Q: What does hybrid DFT (HSE06) give for Zn₃Se₂Te [I4̄m2, No. 119] (+2% uniaxial strain along [100])?
A: The volume is 25 Å³ per atom.

Task: estimate the DFT (PBEsol) result for TaCo [Cmcm, No. 63].
Answer: volume 14 Å³ per atom

Task: estimate the hybrid DFT (HSE06) result for Ta₅Nb₄ [Fmmm, No. 69] (-0.75% uniaxial strain along [010]).
Answer: calculated band-gap energy 0.0 eV

Task: estimate the GFN1-xTB (tight binding) result for Pb₅Se₅Te [C2/m, No. 12].
Answer: isotropic shear modulus μ (Hill approximation) 30.01 GPa, Hill Young's modulus EH 77.94 GPa, Poisson's ratio (Voigt–Reuss–Hill average) 0.299, longitudinal sound velocity vl (polycrystalline) 3.501 km/s, polycrystalline shear wave velocity 1.876 km/s and elastic Debye temperature θD 206.4 K